Computed values

Compound  Symmetry  System  Method  Lowest zone-center optical phonon frequency (negative if imaginary) [cm⁻¹]
tetragonal strontium hafnium lead oxide (Sr2HfPbO6)  I4/m  -  SevenNet-0 (machine-learned potential)  -106.3
trigonal ordered Cd0.5Hg0.5Te  P3m1  +1.5% biaxial strain in the (0001) plane, other dimensions held  Stillinger-Weber (force field)  45.15